First-principles data

With r²SCAN, we obtain for CaAuIn (Pnma) (remark: without LO-TO splitting) an ω_max(Γ) of 189 1/cm.
With r2SCAN+rVV10, we obtain for Zn(HSeO₃)₂·2H₂O (P2₁/c) (remark: without LO-TO splitting) an ω_max(Γ) of 3539 1/cm.
Calculations on MgCd₂O₃ (Cc) with r²SCAN (remark: without LO-TO splitting) yield an ω_max(Γ) of 530 1/cm.
Calculations on CaCu5-type ThIr₅ with r²SCAN (remark: has imaginary modes; without LO-TO splitting) yield an ω_max(Γ) of 208 1/cm.